monoclinic CaLaMgSbO6 (Pc) by r2SCANh => calculated direct band gap 5.83 eV, calculated density 5.72 g/cm³
tetragonal Ca2Co3As4 (P-4m2) by r2SCAN+rVV10 => compression modulus 94 GPa
cubic Ti2C by Meep, on r2SCAN+rVV10 => wire-grid extinction ratio (ER) at λ = 193 nm 22.4 dB, optical transmission through the wire-grid polarizer (WGP) at 193 nm 32 %
monoclinic Ag4CdGe2S7 (Cc) by r2SCAN+rVV10 => magnetic moment 0.00 μB per atom
antiperovskite Co3CuN by revTPSS => highest magnetic moment on any atom 1.37 μB, volume magnetization μ0M 1.02 T, unsigned degree of spin polarisation at EF 61 %, FM stabilisation energy against the most favourable competing order 53 meV per magnetic atom
Ca4SeS3 (Pm-3m) by hybrid DFT (HSE06) => cell volume per atom 23.9 Å³ per atom
La2GeSi2 (Cmcm) by DFT (r2SCAN) => compression modulus 77 GPa
tetragonal Ti4Rh3 (I4/mmm) by DFT (r2SCAN) => magnetic moment 0.00 μB per atom
orthorhombic Cd2BeO3 (Cmc21) by DD-r2SCANH with spin-orbit coupling => calculated band gap 2.95 eV
NdNiO3 (Pnma) by DFT (r2SCAN) (remark: 4f moments left out) => magnetic moment 0.20 μB per atom
orthorhombic Ca2GaPN4 (Pmn21) by hybrid DFT (HSE06) => heat of formation -0.82 eV/atom
orthorhombic Y2PtSe (Cmcm) by DFT (r2SCAN) (remark: without scattering by electrons; metallic, and in good metals electrons carry most of the heat; the lattice part leaves out scattering by electrons, so may be too high) => lattice thermal conductivity along the a axis at 300 K from the Boltzmann transport equation with r2SCAN 5.12 W/(m K), κ_lat,b (300 K, BTE, r2SCAN) 2.33 W/(m K), c-axis lattice thermal conductivity at 300 K from the Boltzmann transport equation with r2SCAN 5.45 W/(m K), isotropic average of the lattice thermal conductivity tensor at 300 K without isotopic disorder (phonon Boltzmann equation, r2SCAN meta-GGA) 4.37 W/(m K), maximum directional lattice thermal conductivity at 300 K from the Boltzmann transport equation with r2SCAN 5.45 W/(m K)
orthorhombic GeAs4O12 (Pbcn) by HSEsol => cell volume per atom 15.7 Å³ per atom
monoclinic K2Al2Te3S (C2) by r2SCAN+rVV10 => magnetic moment 0.00 μB per atom
rhombohedral Mg4GeSi (R-3m), temperature: 300, bands: hse06, carriers: holes, doping: 19 by AMSET without the carriers' screening of phonons (r2SCAN's bands fitted to HSE06's, without spin-orbit coupling) => p-type carrier mobility at 300 K computed with AMSET 197 cm2/V·s, hole drift mobility along the second-best axis at T = 300 K from AMSET 203 cm2/V·s, polar optical phonon (POP) fraction of intrinsic hole scattering at 300 K 85 %, polar optical phonon scattering rate of holes in the pure crystal at 300 K 21.2 per ps, μh (p = 10¹⁹ cm⁻³, 300 K, AMSET) 104 cm2/V·s, electrical conductivity σ computed with AMSET for 10¹⁹ cm⁻³ hole doping at 300 K 167 S/cm
rhombohedral Ag2MoCl6 (R-3) by r2SCAN+rVV10 => calculated density 4.26 g/cm³, energy above the lowest-energy combination of other phases -6 meV/atom, cohesive energy per atom 3.18 eV/atom
α-Y2TiO5, temperature: 300, mass of: Y, mass: 138.9 by Boltzmann equation in r2SCAN, with Y's mass set to 138.9 => directionally averaged κL at 300 K from the r2SCAN phonon BTE with one element's mass altered 7.36 W/(m K), r2SCAN Boltzmann-transport lattice thermal conductivity κl along the best-conducting direction at 300 K after mass substitution on one element 9.95 W/(m K), r2SCAN BTE phonon thermal conductivity κph in the direction of poorest heat conduction at 300 K, with one element assigned a different mass 5.74 W/(m K), ratio of κph along the most conductive direction to that along the least conductive at 300 K with one element assigned a different mass (Boltzmann transport, r²SCAN meta-GGA) 1.74, orientationally averaged lattice thermal conductivity κl at 300 K with monoisotopic elements and mass substitution on one species (Peierls–Boltzmann equation, r2SCAN) 7.38 W/(m K), mean fractional linewidth ⟨Γ/ω⟩ at T = 300 K from the phonon BTE (r2SCAN, one element assigned a different mass) 2.16 %
Ba6PdAu2 (Pnnm) by DFT (r2SCAN) => compression modulus 17 GPa
La3BiSe2 (P-3m1) by DFT (r2SCAN) => cell volume per atom 31.1 Å³ per atom
Sc2Mo (I4/mmm) by DFT (PBEsol) => calculated density 5.12 g/cm³, energy above the lowest-energy combination of other phases 164 meV/atom, DOS at EF 1.36 per eV per atom
(10-10) hexagonal HfZnGa surface (P-6m2) by DFT (r2SCAN) => surface energy σ 1.67 J/m²
tetragonal Li2SrSiTe4 (I-42m) by hybrid DFT (HSE06) => calculated direct band gap 1.32 eV
tetragonal InGaN2 (I-42d) by DFT (r2SCAN) => cell volume per atom 13.3 Å³ per atom
orthorhombic Ti3GeO8 (C222) by DFT (r2SCAN) => cell volume per atom 11.2 Å³ per atom